DFT results

According to transition-state theory on r²SCAN+rVV10, MoO2Cl2 adsorbed on a full inhibitor layer of dichlorodimethylsilane (bound by SiMe2Cl2 + H* → SiC2H6Cl* + HCl; 2.6 per nm²) on amorphous Si3N4 with 4.3 NH2 and 4.3 NH per nm² (1.16 nm² cell) (remark: not checked against measurements; one patch of a glass that a learned potential made; the slab has a lower form; with estimated vibrations) has an Arrhenius activation energy for molecular desorption (400 °C) of 0.80 eV, a log10 of the pre-exponential factor for molecular desorption in s⁻¹ at 400 °C of 18.8, a common logarithm of k$_{des}$ in s⁻¹ for the molecularly adsorbed species leaving intact at 250 °C of 11.1 and a common logarithm of k$_{des}$ in s⁻¹ for the molecularly adsorbed species leaving intact at 400 °C of 12.8. According to transition-state theory on optB88-vdW//r²SCAN+rVV10, MoOCl4 adsorbed on a full inhibitor layer of bis(dimethylamino)dimethylsilane (bound by SiMe2(NMe2)2 + H* → SiC4H12N* + C2H7N; 2.1 per nm²) on amorphous SiO$_2$ with 4.1 OH per 100 Å² of surface (1.45 nm² supercell) (remark: not checked against measurements; one patch of a glass that a learned potential made; the adsorbed precursor is ionized, so this holds only at about one per cell; the slab has a lower form; with estimated vibrations) has an Arrhenius activation energy for molecular desorption (400 °C) of 0.91 eV, a common logarithm of k$_{des}$ in s⁻¹ for the molecularly adsorbed species leaving intact at 250 °C of 7.7, a common logarithm of k$_{des}$ in s⁻¹ for the molecularly adsorbed species leaving intact at 400 °C of 9.7 and a common logarithm of k$_{des}$ in s⁻¹ for the molecularly adsorbed species leaving intact at 550 °C of 11.0. According to transition-state theory on optB88-vdW//r²SCAN+rVV10, MoCl5 adsorbed on a full inhibitor layer of CF3COOH (bound by CF3COOH → C2OF3* + O* + ½ H2; 3.9 per nm²) on clean Mo(110) surface (1.54 nm² supercell) (remark: not checked against measurements; with estimated vibrations) has an Arrhenius activation energy for molecular desorption (400 °C) of 0.68 eV, a common logarithm of k$_{des}$ in s⁻¹ for the molecularly adsorbed species leaving intact at 250 °C of 10.2, a common logarithm of k$_{des}$ in s⁻¹ for the molecularly adsorbed species leaving intact at 400 °C of 11.7 and a common logarithm of k$_{des}$ in s⁻¹ for the molecularly adsorbed species leaving intact at 550 °C of 12.7. At the transition-state theory on rev-vdW-DF2//r²SCAN+rVV10 level, MoO2Cl2 adsorbed on a full inhibitor layer of bis(dimethylamino)dimethylsilane (bound by SiMe2(NMe2)2 + H* → SiC4H12N* + C2H7N; 1.8 per nm²), less one molecule per cell, on amorphous Al2O3 with 7.2 OH per nm² (1.11 nm² cell) (remark: not checked against measurements; one patch of a glass that a learned potential made; the slab has a lower form; with estimated vibrations) shows an Arrhenius activation energy for molecular desorption (400 °C) of 1.21 eV, a common logarithm of k$_{des}$ in s⁻¹ for the molecularly adsorbed species leaving intact at 250 °C of 6.1, a common logarithm of k$_{des}$ in s⁻¹ for the molecularly adsorbed species leaving intact at 400 °C of 8.7 and a common logarithm of k$_{des}$ in s⁻¹ for the molecularly adsorbed species leaving intact at 550 °C of 10.3. According to transition-state theory on rev-vdW-DF2//r²SCAN+rVV10, tetrakis(dimethylamido)hafnium adsorbed on a full inhibitor layer of benzotriazole (bound by benzotriazole → C6H5N3*; 1.9 per nm²), less one molecule per cell, on bare Ru(0001) (1.57 nm² cell) (remark: not checked against measurements; with estimated vibrations) has an Arrhenius activation energy for molecular desorption (250 °C) of 2.05 eV, a common logarithm of k$_{des}$ in s⁻¹ for the molecularly adsorbed species leaving intact at 150 °C of -0.8, a common logarithm of k$_{des}$ in s⁻¹ for the molecularly adsorbed species leaving intact at 250 °C of 3.9 and a common logarithm of k$_{des}$ in s⁻¹ for the molecularly adsorbed species leaving intact at 350 °C of 7.0. At the transition-state theory on r²SCAN+rVV10 level, H2O adsorbed on a full inhibitor layer of benzaldehyde (bound by benzaldehyde → C7H5O* + ½ H2; 2.0 per nm²) on clean W(110) surface (1.48 nm² supercell) (remark: this method missed its lab check on layers' densities and losses; includes a rearrangement of the surface) shows an Arrhenius activation energy for molecular desorption (250 °C) of 0.45 eV, a log10 of the pre-exponential factor for molecular desorption in s⁻¹ at 250 °C of 16.3, a common logarithm of k$_{des}$ in s⁻¹ for the molecularly adsorbed species leaving intact at 150 °C of 11.0, a common logarithm of k$_{des}$ in s⁻¹ for the molecularly adsorbed species leaving intact at 250 °C of 12.0, a common logarithm of k$_{des}$ in s⁻¹ for the molecularly adsorbed species leaving intact at 350 °C of 12.7 and a common logarithm of k$_{des}$ in s⁻¹ for the molecularly adsorbed species leaving intact at 450 °C of 13.2.